DFT results

derived from Boltzmann transport at a constant relaxation time (r²SCAN's bands fitted to HSE06's, with spin-orbit coupling), and from Boltzmann transport with scattering in proportion to the density of states (r²SCAN's bands fitted to HSE06's, with spin-orbit coupling) gives Bi2SbS3 [P-3m1] (temperature: 300, bands: hse06) a Seebeck coefficient without doping at 300 K on which both models agree of 0.0 μV/K.
derived from Boltzmann transport at a constant relaxation time (r²SCAN's bands fitted to HSE06's, with spin-orbit coupling), and from Boltzmann transport with scattering in proportion to the density of states (r²SCAN's bands fitted to HSE06's, with spin-orbit coupling) predicts that LaScPd2Bi2 [R3m] (temperature: 300, bands: hse06) has a Seebeck coefficient without doping at 300 K on which both models agree of 83 μV/K.
derived from Boltzmann transport at a constant relaxation time (r²SCAN's bands fitted to HSE06's, with spin-orbit coupling), and from Boltzmann transport with scattering in proportion to the density of states (r²SCAN's bands fitted to HSE06's, with spin-orbit coupling) gives Li2LaScCd2Sb4 [P-3m1] (temperature: 300, bands: hse06) a Seebeck coefficient without doping at 300 K on which both models agree of 25 μV/K.